Compound	Case	Theory	Remark	Thermochemical reaction threshold ΔE(0 K) [eV]
gas-phase dissociative ionization e⁻ + AlMe(iBu) → Al(iBu) + CH3⁺ + 2 e⁻	-	CCSD(T)//ωB97X-D3(BJ)	not checked against measurements	11.70
dissociative ionization of gaseous RuF(CO)4 to RuF(CO)3⁺ + CO + 2e⁻ by electron impact	-	B2GP-PLYP-D3(BJ)//ωB97X-D3(BJ)	not checked against measurements	9.25
gas-phase dissociative ionization e⁻ + Me2O → OCH3 + CH3⁺ + 2 e⁻	parent molecule: dimethyl ether	B2GP-PLYP-D3(BJ)//ωB97X-D3(BJ)	this method's mean absolute error is over its lab check's limit	13.22
gas-phase ion-pair formation e⁻ + Ir(thd)(CO)2 → Ir(CO)2⁻ + thd⁺ (rearranged) + e⁻	thd: 2,2,6,6-tetramethyl-3,5-heptanedionato	B2GP-PLYP-D3(BJ)//ωB97X-D3(BJ)	not checked against measurements	8.50
the gas-phase dissociative ionization e⁻ + SnClI → SnI⁺ + Cl + 2 e⁻	-	CCSD(T)//ωB97X-D3(BJ)	not checked against measurements	10.76
gas-phase dissociative electron attachment e⁻ + InHMe2 → InHMe⁻ + CH3	-	ωB97M-V//ωB97X-D3(BJ)	not checked against measurements	1.49
gas-phase ion-pair formation e⁻ + Pd(allyl)(OH) → Pd(allyl)⁺ + OH⁻ + e⁻	-	CCSD(T)//ωB97X-D3(BJ)	not checked against measurements	8.08
the gas-phase ion-pair formation e⁻ + SiF3(OiPr) → SiF3⁻ + OiPr⁺ (rearranged) + e⁻	-	CCSD(T)//ωB97X-D3(BJ)	not checked against measurements	8.86
dissociative attachment process e + SiOF2 → F⁻ + SiOF in the gas phase	-	PBE0-D3(BJ)//ωB97X-D3(BJ)	not checked against measurements	2.74
gas-phase dissociative ionization e⁻ + furan → C4H3O (SMILES [c]1ccoc1) + H⁺ + 2 e⁻	-	r²SCAN-D4//ωB97X-D3(BJ)	-	18.51
RuCl2(OH)⁺ formation from gas-phase RuCl3(OH) (e⁻ + RuCl3(OH) → RuCl2(OH)⁺ + Cl + 2e⁻)	-	PBE0-D3(BJ)//ωB97X-D3(BJ)	not checked against measurements	11.59
gas-phase ion-pair formation e⁻ + SbH2(OMe) → SbH(OMe)⁺ + H⁻ + e⁻	-	CCSD(T)//ωB97X-D3(BJ)	not checked against measurements	9.68
gas-phase DEA reaction RuOI2 + e⁻ → RuI2⁻ + O	-	B2GP-PLYP-D3(BJ)//ωB97X-D3(BJ)	not checked against measurements; a ground state's spin is unsure	2.05
C2F4⁺ formation from gas-phase C2F5 (e⁻ + C2F5 → C2F4⁺ + F + 2e⁻)	parent molecule: pentafluoroethyl radical	CCSD(T)//ωB97X-D3(BJ)	not checked against measurements	13.15
gas-phase dissociative ionization e⁻ + MoCp(allyl)(CO)2 → Mo(allyl)(CO)2 + Cp⁺ + 2 e⁻	-	r²SCAN-D4//ωB97X-D3(BJ)	not checked against measurements; a ground state's spin is unsure	12.79
the gas-phase dissociative electron attachment e⁻ + MoF4Cl → MoF4⁻ + Cl	-	B2GP-PLYP-D3(BJ)//ωB97X-D3(BJ)	not checked against measurements	0.28
Ga⁻ production from gas-phase GaF by electron attachment with F atom loss	-	PBE0-D3(BJ)//ωB97X-D3(BJ)	not checked against measurements; an atom's spin-orbit lowering may be too small	5.50
the gas-phase dissociative ionization e⁻ + SiMeI2 → SiI2⁺ + CH3 + 2 e⁻	-	B2GP-PLYP-D3(BJ)//ωB97X-D3(BJ)	not checked against measurements	10.70
the gas-phase ion-pair formation e⁻ + SnMe3(SiMe3) → SnMe2(SiMe3)⁺ + CH3⁻ + e⁻	-	B2GP-PLYP-D3(BJ)//ωB97X-D3(BJ)	not checked against measurements	8.80
the gas-phase dissociative ionization e⁻ + GaCpCl2 → GaCl2 + Cp⁺ + 2 e⁻	-	B2GP-PLYP-D3(BJ)//ωB97X-D3(BJ)	not checked against measurements	10.93
AsH2⁺ + NH2⁻ channel in the electron-impact ion-pair dissociation of gas-phase AsH2(NH2)	-	B2GP-PLYP-D3(BJ)//ωB97X-D3(BJ)	not checked against measurements	11.36
the gas-phase dissociative ionization e⁻ + SeH(NHMe) → Se(NHMe) + H⁺ + 2 e⁻	-	PBE0-D3(BJ)//ωB97X-D3(BJ)	not checked against measurements	16.29
gas-phase ion-pair formation e⁻ + GeMe(OMe)2 → Ge(OMe)2⁺ (rearranged) + CH3⁻ + e⁻	-	B2GP-PLYP-D3(BJ)//ωB97X-D3(BJ)	not checked against measurements	9.88
process ZnCl(OCH2CF3)(g) + e⁻ → Zn(OCH2CF3)⁺(g, rearranged) + Cl(g) + 2e⁻	-	ωB97M-V//ωB97X-D3(BJ)	not checked against measurements	12.76
the gas-phase dissociative electron attachment e⁻ + Co(allyl)(CO)2 → Co(CO)2 + allyl⁻	-	ωB97M-V//ωB97X-D3(BJ)	not checked against measurements	1.89
gas-phase ion-pair formation e⁻ + SiH3(CH2tBu) → SiH2(CH2tBu)⁺ + H⁻ + e⁻	-	r²SCAN-D4//ωB97X-D3(BJ)	not checked against measurements	9.88
gas-phase dissociative attachment (e + Ni(PF3)2 → PF3⁻ + Ni(PF3))	-	ωB97M-V//ωB97X-D3(BJ)	not checked against measurements	1.89
gas-phase dissociative ionization e⁻ + HfH(NMe2) → Hf(NMe2) + H⁺ + 2 e⁻	-	ωB97M-V//ωB97X-D3(BJ)	not checked against measurements; the spin-orbit correction may lower a closed shell slightly too much	16.35
CF3CF⁺ formation from gas-phase C2F5 (e⁻ + C2F5 → CF3CF⁺ + F + 2e⁻)	parent molecule: pentafluoroethyl radical	r²SCAN-D4//ωB97X-D3(BJ)	not checked against measurements	15.16
the gas-phase ion-pair formation e⁻ + B(allyl)Cl2 → BCl2⁻ + allyl⁺ + e⁻	-	B2GP-PLYP-D3(BJ)//ωB97X-D3(BJ)	not checked against measurements	10.52
dissociative (e,2e) reaction of gas-phase BF3 leading to neutral BF2 and the F⁺ ion	-	B2GP-PLYP-D3(BJ)//ωB97X-D3(BJ)	not checked against measurements	24.61
gas-phase DEA reaction MoH2Cl2 + e⁻ → MoHCl2⁻ + H	-	CCSD(T)//ωB97X-D3(BJ)	not checked against measurements	0.01